Calculated properties

Calculations on an O atom (neighbours Zn at 1.91 Å (which has 4 O), Zn at 1.94 Å (4 O), In at 2.01 Å (5 O); 3.25 Å from the defect) at an O vacancy (charge +2; the missing O was bonded to 1 In, 1 Ga and 1 Zn; nearest metals Zn at 2.2 Å, In at 2.2 Å, Ga at 2.3 Å, Zn at 3.3 Å and In at 3.4 Å) in amorphous oxide with a metal composition of In:Ga:Zn = 4:2:3 (spectral broadening 1 eV, measured ZnO peak used as the energy calibration standard) with LAK with a full core hole on r²SCAN geometries (remark: not checked against measurements; a learned potential made the glass) yield an O K-edge absorption intensity at the top of peak 1 of 3 (as a cross section) of 0.78 Mb, an oxygen K-edge photoabsorption cross section at peak 2 of 3 of 0.93 Mb and an O K-edge XANES intensity at the top of peak 3 of 3 (as a cross section) of 0.65 Mb. Calculations on gaseous GaF2Cl (name: chlorodifluorogallium) with binary-encounter-Bethe (BEB) theory on G0W0 levels//ωB97X-D3(BJ) (remark: not checked against measurements) yield a total electron-impact ionization cross section at 15 eV of 0.317 Å², a total electron-impact ionization cross section at 20 eV of 1.84 Å², a total electron-impact ionization cross section at 30 eV of 4.25 Å², a total electron-impact ionization cross section at 50 eV of 6.68 Å², a total electron-impact ionization cross section at 70 eV of 7.56 Å² and a total electron-impact ionization cross section at 100 eV of 7.84 Å². With r²SCAN-D4//ωB97X-D3(BJ), we obtain for the gas-phase ion-pair formation e⁻ + SbMe2(NEt2) → SbMe(NEt2)⁺ + CH3⁻ + e⁻ (remark: not checked against measurements) a 0 K thermochemical limit for the reaction of 8.53 eV. With r2SCAN meta-GGA, we obtain for Li at the bcc Mo Σ9 (114)[1$\bar{1}$0] symmetric tilt GB (solute swapped for a Mo atom 2.1 Å from the plane of the boundary, one per 0.84 nm² of boundary area) (remark: this method missed its lab check) a ΔE$_{seg}$ (bulk Mo substitutional reference, negative = exothermic segregation) of -0.20 eV. Calculations on an In atom (neighbours O at 2.09, 2.10, 2.12, 2.17 and 2.24 Å; nearest metal Zn at 3.07 Å; 3.22 Å from the defect) at an O vacancy with one H 2.8 Å away (charge 0; as H on metal; the missing O was bonded to 2 In, 1 Ga and 1 Zn; the metals nearest to the vacant site are In at 1.2 Å, Zn at 1.9 Å, Ga at 2.5 Å, In at 3.2 Å and Zn at 3.4 Å) in amorphous oxide with a metal composition of In:Ga:Zn = 1:3:6 with r2SCAN meta-GGA (remark: not checked against measurements; a learned potential made the glass; it may ionize in a larger cell; this method's Ga and In couplings were 30 to 70% too small in two measured radicals; the isotropic part lacks core polarization; this form is never the stable one in HSE06) yield a Fermi contact term for ¹¹⁵In of 80.0 MHz, a smallest-magnitude principal value of the ¹¹⁵In hyperfine tensor of 79.0 MHz, a principal value of A(¹¹⁵In) with the second-largest magnitude of 79.7 MHz and a largest-magnitude eigenvalue of the In-115 hyperfine matrix of 81.4 MHz. Calculations on an O atom (bonded to 2 In and 1 Ga; 3.04 Å from the defect) at two interstitial H from a split H2 (charge 0; as one H on metal and a hydroxyl; the metals nearest to either H are In at 1.8 Å, Ga at 2.3 Å, In at 2.7 Å, In at 2.7 Å and In at 2.8 Å) in amorphous indium gallium oxide with an atomic In:Ga ratio of 1:1 with LAK on r²SCAN geometries (remark: such values missed their lab check; a learned potential made the glass) yield an electric quadrupole coupling constant C_Q of the O-17 nucleus of 4.84 MHz. With DD-PBE0 on HSE06 geometries, we obtain for Cd on Si's site in α-quartz SiO2 (P3221) (charge +2, spin 2, about C2 symmetry, nucleus: Cd with 4 O at 2.12 to 2.13 Å, part of the defect, 2.12 Å from the atom with the most spin) (remark: a lower, rearranged state exists; the ground state is unsure) a Voronoi spin population of the atom of 0.003 electrons. Calculations on a Si vacancy with added H near the interface of SiO2 on Si(001) (model 2) (distance from interface 1 into the Si: 2.7 Å) with TASK (remark: one site in one model; shallow levels aren't counted) yield an equilibrium charge state at E$_{F}$ = E$_{VBM}$ of Si of 0.00 e and an equilibrium charge state at E$_{F}$ = E$_{C}$ in Si of -1 e. With r2SCAN meta-GGA, we obtain for cleavage on the (210) plane of ZrC (Fm$\bar{3}$m) (remark: this method missed its lab check; leaves out plastic flow and lattice trapping) a mode I critical stress intensity factor from the Griffith criterion, minimized over crack-front directions of 1.42 MPa m^0.5 and a maximum Griffith mode-I fracture toughness over crack-front directions of 1.43 MPa m^0.5. Calculations on zinc blende GaN with Be on 4.17% of the cation sites and Ge on 4.17% of the cation sites (stress-free, one quasi-random Ga44Be2Ge2N48 cell) with r²SCAN+rVV10 yield a N effective coordination number of 4.0 and a mean bond length around N of 1.933 angstrom. Calculations on the reaction N(g) → N(surface) on Ru(10$\bar{1}$0) slab, initially bare, with N surface coverage of 8.7 atoms per square nanometre (0.92 nm² slab cell) with rev-vdW-DF2//r²SCAN+rVV10 (remark: r2SCAN+rVV10 missed its lab check; r2SCAN+rVV10's magnetism here may be an artefact) yield an avg. reaction energy, zero to current coverage of -5.78 eV. Calculations on La,Cl-codoped polar orthorhombic ZrO$_{2}$ (Pca2₁) with La on 6.25% of cation sites and Cl on 3.12% of anion sites (fully relaxed, one Zr$_{30}$La$_{2}$O$_{62}$Cl$_{2}$ special quasirandom structure (SQS), single-domain, x_1 along the long axis and x_3 along P, with P referenced to fluorite) with DFT (PBEsol) (remark: not checked against measurements) yield an e33 of -1.80 C/m², an e31 of -1.66 C/m², an e32 of -1.82 C/m², an e15 of -0.25 C/m² and an e24 of 0.69 C/m². Calculations on hydroxylated MgO(111), with 13.1 bridging OH per nm², after adsorbing 4.4 HCl per nm² (0.92 nm² cell) with RPBE//r²SCAN+rVV10 (remark: a rebuilt layer, which a real surface needn't reach) yield a modification-induced vacuum level shift, measured against the potential deep inside the slab of 3.31 eV. Calculations on vacancy-assisted iron migration in TaSi$_{2}$ (P6$_{2}$22) (substitutional on the Ta site, paired with V_Ta) with r2SCAN meta-GGA (remark: not checked against measurements; an upper bound; a lower path may be missing; activation energies built on it missed their lab check) yield an energy barrier for migration parallel to [010] of 5.52 eV, an E$_{m}$ (3D), upper bound of 5.65 eV and a highest saddle-point energy for solute jumps, relative to the most stable solute–vacancy pair of 3.94 eV. With HSE06 ΔSCF on r²SCAN+rVV10 geometries, we obtain for a C atom (bonded to 3 H and N; one of 4 alike) of intact adsorbed W(NtBu)2(NMe2)2 on β-Si$_{3}$N$_{4}$ (0001) surface without adsorbates (adsorbed at a surface density of 0.67 × 10¹⁴ per cm²) (remark: not checked against measurements; the surface is metastable, as it has a lower form; partly dissociated, with a bond stretched by over 18%) a C 1s chemical shift referenced to C bonded to 3 H and N in gaseous bis(tert-butylimido)bis(dimethylamido)tungsten of 0.17 eV. With r2SCAN meta-GGA, we obtain for a bromine-on-fluorine substitution (Br$_\text{F}$) in rutile MgF$_{2}$ (P4$_{2}$/mnm) a nearest-neighbour Br–F distance, charge state +4 of 1.83 angstrom, an off-center distance of the Br dopant, charge state +4 of 1.38 angstrom, a nearest-neighbour Br–F distance, charge state +3 of 1.84 angstrom, an off-center distance of the Br dopant, charge state +3 of 2.09 angstrom, a nearest-neighbour Br–F distance, charge state +2 of 1.88 angstrom and an off-center distance of the Br dopant, charge state +2 of 2.08 angstrom. With r2SCAN meta-GGA, we obtain for an In atom (bonded to 6 O; 2.61 Å from the defect) at interstitial H (charge +1; as a hydroxyl; nearest metals Zn at 2.4 Å, Zn at 2.5 Å, In at 2.6 Å, Zn at 2.6 Å and Zn at 3.0 Å) in amorphous In-Zn oxide (In:Zn = 2:1) (remark: not checked against measurements; a learned potential made the glass; without the cell's charged background, about 0.2 eV higher per unit of positive charge; with the core hole its sign may differ) an initial-state contribution to the In 1s binding energy shift from the average over In atoms in the defect-free film of -0.18 eV and an initial-state In 1s core-level shift (CLS) from the same atom's binding energy in the pristine structure of -0.15 eV. Calculations on the band of the O-H stretch of weakly hydrogen-bonded OH bonded to Ge (2 modes per cell) at the reacting site after the step O-H* + SiMe3(NMe2) → O-SiMe3* + HNMe2 on OH/H-terminated Ge(100)-(2×1) (one of each per dimer, all OH on the same side of the dimer row) (1.3 nm² per periodic cell) with r²SCAN+rVV10 (remark: the product may have lower forms) yield a harmonic vibrational wavenumber for light polarised along the surface normal of 3675 cm^-1 and a harmonic IR band position for light polarized parallel to the surface of 3669 cm^-1. Calculations on hafnium- and carbon-doped cubic rocksalt AlN (2.08% of cation sites and 2.08% of anion sites, respectively) (cell and ions relaxed to zero stress, single Al$_{47}$HfCN$_{47}$ SQS cell) with HSE06 on r²SCAN+rVV10 geometries (remark: not checked against measurements) yield a valence-band-edge shift from the wurtzite phase, referenced to the anions of 0.63 eV and an E$_{CBM}$ − E$_{CBM}$(wurtzite), aligned at the anions of 0.32 eV. Calculations on a lanthanum-on-zirconium substitution next to a nitrogen-on-oxygen substitution (La$_\text{Zr}$–N$_\text{O}$) in ZrSiO$_{4}$ (I4$_{1}$/amd) (energetically preferred configuration in each charge state) with r2SCAN meta-GGA (remark: the pair may not be bound; not checked against measurements) yield a defect relaxation volume in charge state -2 at E$_{F}$ = E$_{VBM}$ of 21.5 Å^3, a defect relaxation volume in charge state -2 at E$_{F}$ = E$_{CBM}$ of 12.7 Å^3, a biaxial strain coefficient of the formation energy ((001) plane, tensile strain positive) in charge state -2, Fermi energy at the valence-band maximum of -350 meV/%, a minimum ∂E$_{form}$/∂ε over orientations, uniaxial tension along [100] with lateral relaxation, charge state -2, Fermi level at E$_{v}$ of -170 meV/% and a maximum strain derivative of the defect formation energy over orientations, uniaxial tension along [100], charge state -2, Fermi level at the VBM of -165 meV/%. Calculations on monoclinic (P21/c) HfO2 with Lu on 6.25% of the cation sites and compensating vacancies on 1.56% of the O sites (clamped to the polar phase's (111) plane at +2% biaxial strain, in its own lowest orientation, one quasi-random Hf30Lu2O63 cell) with DFT-LDA (remark: not checked against measurements) yield a smallest pseudocubic lattice constant of 4.901 angstrom, a second-longest pseudocubic lattice parameter of 5.058 angstrom and a longest edge of the pseudocubic cell of 5.268 angstrom. Calculations on an O atom (bonded to 2 Ga and 2 Zn; 2.74 Å from the defect) at an O vacancy holding one H (charge +1; as H on metal; the missing O was bonded to 3 Ga; nearest metals Ga at 1.8 Å, Ga at 1.9 Å, Ga at 2.5 Å, Zn at 3.4 Å and Zn at 3.6 Å) in amorphous gallium zinc oxide with an atomic Ga:Zn ratio of 1:2 with LAK on r²SCAN geometries (remark: such values missed their lab check; a learned potential made the glass; includes a lasting rearrangement of the glass) yield an electric quadrupole coupling constant C_Q of the O-17 nucleus of -3.21 MHz. Calculations on an O atom (bonded to 3 Si of the surface) of adsorbed atomic O on bare 4H-SiC(11-20) (coverage 0.93 per nm²) with r²SCAN on r²SCAN+rVV10 geometries (remark: a bond of the surface opens) yield an O Bader charge (ground state) of -1.68 e, a Bader charge on O in the core-hole state, including the charge of the hole of -1.01 e and an adsorbate Bader electron gain in the core-hole state (overstates charge transfer) of 0.33. Calculations on an N atom (bonded to 3 Ga at 1.84 to 1.85 Å; 2.1 Å from the defect's centre; 6.1 Å into the GaN from the interface at the N face (000-1) of GaN) at a Ga vacancy (charge -3; 6.1 Å into the GaN from the interface at the Ga face (0001) of GaN) in a stack of Al$_{2}$O$_{3}$ on (0001) GaN with PBEsol ΔSCF on HSE06 geometries (remark: atoms' shifts narrowly missed their lab check; one small model of the interface; the glass has partly ordered) yield a N 1s XPS peak shift towards higher binding energy from the mean peak position inside defect-free GaN of -2.25 eV, an initial-state part of ΔE$_{B}$(N 1s) w.r.t. the mean E$_{B}$ of interior sites in GaN with the defect absent of -2.31 eV and a N 1s core-level shift due to final-state screening, measured from the interior average of the GaN with the defect absent of 0.06 eV.